Calculated properties

Task: estimate the PBEsol result for glaserite-type V2YK3O8.
Answer: calculated E_gap 3.37 eV

Task: estimate the HSE06 result for Zn6CdPbSe8 (P-42m).
Answer: calculated E_gap 1.00 eV

Q: What does HISS give for HgAu2Pt (Cmm2)?
A: The calculated E_gap is 0.00 eV.

Q: What does DSH give for ScAl2N3 (P-6m2) (-0.75% uniaxial strain along [1-100])?
A: The calculated E_gap is 4.06 eV.

Task: estimate the revTPSS result for Ge5SSe3Te (R3m) (at 6 GPa).
Answer: calculated E_gap 0.26 eV

Q: What does HSE06 give for BaZnO2 (barium zincate) (R-3m) (at 2 GPa)?
A: The calculated E_gap is 3.89 eV.

Q: What does HSE06 give for GaAgCuBO4 (I-4) (remark: doubtful)?
A: The calculated E_gap is 1.41 eV.

Task: estimate the HSE03 result for GaAgFr2F6 (Fm-3m) (-0.75% biaxial strain in the (111) plane).
Answer: calculated E_gap 4.55 eV